Simulation summary

In3BSb4 (space group Amm2) | LAK (remark: doubtful: it includes the strain energy of another functional's geometry) | heat of formation 0.06 eV per atom
C10H6B2F4N4 (space group C2/m) | r2SCAN+rVV10 (remark: doubtful: it includes the strain energy of another functional's geometry) | heat of formation -0.53 eV per atom
S8SnVW2 (space group Imm2) | BEEF-vdW (remark: doubtful: it includes the strain energy of another functional's geometry) | heat of formation -0.57 eV per atom
Hg2MgTe3 (space group Imm2) | PBEsol | heat of formation -0.36 eV per atom